Calculated properties

Crystal	Space group	System	Functional	Remark	Result	experiment
ZrCuSiAs	P4/nmm	-	r²SCAN + SOC	The undoped crystal's own electrons and holes change the coefficient by 10 μV/K or more up to 10²¹ per cm³ at 300 K, up to 10²¹ at 600 K and up to 10²¹ at 900 K, and the second set's often at heavier doping and lower temperature too. Those values, of which some even have their sign reversed, hang on the overlap, and on giving electrons and holes the same relaxation time. r2SCAN can close a real gap. HSE06 gives these bands no gap	undoped Seebeck coefficient (300 K) -6 μV/K	-
Ca2AuZn2P3	P63/mmc	-	DFT (r2SCAN)	-	quadrupole coupling size (Au) 787 MHz; highest NQR line (Au) 394 MHz	-
GeSi2O6	C2/c	-	DFT (r2SCAN)	-	hole polaron mass 13 m_e	-
cubic antiperovskite Ca3PN(110) deposited on tetragonal Pb2ZrTiO6(100) [perovskite (110)]	-	-	r²SCAN+rVV10	-	work of separation 1.14 J/m²; interface dipole -0.70 eV	-
FeIrAs4	P2/m	-	r²SCAN + SOC	-	magnetic anisotropy constant 1.41 MJ/m³; magnetic anisotropy energy 0.87 meV per magnetic atom	-
K3NpSb3Se8	R-3m	neptunium-237 Mössbauer spectra	r²SCAN+rVV10	-	isomer shift against NpAl2 (Np) -2 mm/s	-
ordered Hf0.25Ti0.75O2	P-1	H interstitial (H_i)	DD-RSH-CAM	-	transition level below conduction band (+1/0) 1.20 eV	-
Zr2FeIr2CuAl2	P-4m2	-	r²SCAN + SOC	-	magnetic anisotropy constant 2.51 MJ/m³; magnetic anisotropy energy 1.9 meV per magnetic atom	-
LaPdAgAu	R3m	197Au Mössbauer spectrum	DFT (r2SCAN)	-	quadrupole splitting (Au) 1.93 mm/s; field gradient Vzz (Au) 18.2 ×10²¹ V/m²; field gradient's asymmetry (Au) 0.00	-
amorphous Co0.81Ta0.19	-	-	DFT (r2SCAN)	a learned potential made the glass; the density missed its lab check	mean coordination by solid-angle shells 12.505; mean bond length by solid-angle shells 2.589 Å	-
FeIr3	Cmmm	-	DFT (r2SCAN)	-	field gradient Vzz (Fe) -0.29 ×10²¹ V/m²; field gradient's asymmetry (Fe) 0.19	-
LaY2Zr	R3m	-	DFT (r2SCAN)	-	field gradient Vzz (La) -10.9 ×10²¹ V/m²; field gradient's asymmetry (La) 0.00; quadrupole coupling size (La) 54.1 MHz; highest NQR line (La) 11.6 MHz; field gradient Vzz (Zr) 9.53 ×10²¹ V/m²; field gradient's asymmetry (Zr) 0.00	-
Fe2TiO4	Imma	-	r²SCAN+U	-	computed band gap 0.94 eV	Fe2TiO4 (Fd-3m): band gap = 2.2 eV
GeNbSe4	P21	-	r²SCAN+rVV10	-	electron mass (along a) 0.37 m_e; electron mass (along b) 0.43 m_e; electron mass (normal to the ab plane) 3.2 m_e	-
Ba2B10O17	P-1	electrons	HSE06 + SOC	-	Seebeck coefficient at 300 K (doping 1e+21 per cm³) -59 μV/K	-
Bi5In2O12	C2/m	-	DFT (r2SCAN)	-	universal anisotropy index 0.64	-
TiTa3S6	P6322	-	DFT (r2SCAN)	-	quadrupole coupling size (S) 3.75 MHz; highest NQR line (S) 1.89 MHz	-
Ru9Zn7Sb8	Fm-3m	neutral Sb monovacancy (V_Sb), 8c site (0.25, 0.25, 0.25), under Sb-rich conditions	DFT (r2SCAN)	ends as Ru on Sb's site, 4.9 Å from a vacancy of Ru	change of net moment 0.0 μB	-
In2Ga	I4/mcm	-	DFT (r2SCAN)	-	energy above hull 54 meV/atom	-
β-InSe	-	electrons as charge carriers	r²SCAN + SOC	-	Seebeck coefficient at 600 K (doping 1e+20 per cm³) -53 μV/K	-
Sc6RuRh	I4/mmm	-	DFT (r2SCAN)	-	Curie Weiss temperature 428 K	-
LaIrCuAl5	Imm2	-	DFT (r2SCAN)	-	quadrupole coupling size (Ir) 44.5 MHz; highest NQR line (Ir) 22.9 MHz	-
Sr3CrV2O9	P-3m1	-	hybrid DFT (HSE06)	-	computed band gap 0.84 eV	-
MgAl2S4/Bi2Te2S heterobilayer	-	-	r²SCAN+rVV10 with HSE06 band edges	-	electron barrier from the lower sheet into the upper 2.070 eV	-
Na2Li(NH2)3	P42/m	H monovacancy (V_H), 8k position, fractional coordinates 0.24, 0.31, 0.43	r²SCAN with HSE06 band edges	-	transition level above valence band (+3/+2) 0.79 eV; transition level below conduction band (+3/+2) 3.20 eV; transition level above valence band (+2/+1) 1.66 eV; transition level below conduction band (+2/+1) 2.33 eV; transition level above valence band (+1/0) 1.94 eV; transition level below conduction band (+1/0) 2.05 eV	-
HoTaO4	C2/c	O monovacancy (V_O), frac. coords [0.24, 0.47, 0.21], Wyckoff symbol 8f	r²SCAN with HSE06 band edges	4f levels left out	transition level below conduction band (-1/-2) 0.17 eV	-
Mg8Pt2Cu	Immm	-	DFT (r2SCAN)	-	field gradient Vzz (Pt) -2.31 ×10²¹ V/m²; field gradient's asymmetry (Pt) 0.05	-
ordered In0.5Ga1.5O3	Cm	Mg substitutional on Ga (Mg_Ga), Wyckoff 2a (0.49, 0, 0.52), at the chemical potential limit that most favors the defect	r²SCAN with HSE06 band edges	The perfect crystal gains by a distortion that a defect or a carrier set off in another calculation, so it is probably unstable at 0 K, and these numbers are for the undistorted form	formation energy with Fermi level in mid gap 1.46 eV	-
Hf3Rh2Ir	P-3m1	-	DFT (r2SCAN)	-	field gradient Vzz (Ir) 0.87 ×10²¹ V/m²; field gradient's asymmetry (Ir) 0.00; quadrupole coupling size (Ir) 17.1 MHz; highest NQR line (Ir) 8.57 MHz	-
RhAuBi6	R-3	-	r²SCAN+rVV10	-	field gradient Vzz (Au) 11.1 ×10²¹ V/m²; field gradient's asymmetry (Au) 0.00; quadrupole coupling size (Au) 147 MHz; highest NQR line (Au) 73.6 MHz	-
rhombohedral BaTiO3	-	Ni substitutional on Ti (Ni_Ti), under the most favorable growth conditions for the defect	r²SCAN with HSE06 band edges	-	formation energy with Fermi level in mid gap 0.15 eV	-
SnBSe3	P1	-	r²SCAN+rVV10 shifted to the HSE06 gap	-	direct absorption at 589 nm 24 per μm	-